Formula; Space group; Functional; Exfoliation energy [meV/Å²]
monoclinic Ni2CrTe3; P21/m, no. 11; r2SCAN+rVV10; 24.93